We ran hybrid DFT (HSE06) on tetragonal Ba$_2$UMnS$_2$O$_4$ in #139 (remark: doubtful: it includes the strain energy of another functional's geometry) and found that its mixing energy relative to Ba$_2$UMnO$_6$ and Ba$_2$UMnS$_6$ in the Fm$\bar{3}$m structure is 4.625 meV per atom.

We ran optB88-vdW+U on Ba2UMnS4O2 in I4/mmm (remark: doubtful: it includes the strain energy of another functional's geometry) and found that its mixing energy relative to Ba$_2$UMnO$_6$ and Ba$_2$UMnS$_6$ in the Fm$\bar{3}$m structure is -86.26 meV per atom.